Computed values

CuNi₃O₆ in R3, #146 by r²SCAN → formation energy per atom -0.96 eV per atom
Pb₂OsBr₆ in Fm3̄m, #225 by r²SCAN+rVV10 → formation energy per atom -0.47 eV per atom
NiFeOF3 in C2/m by r²SCAN → formation energy per atom -2.14 eV per atom
LaCdAsO in P4/nmm, #129 by r²SCAN → formation energy per atom -2.02 eV per atom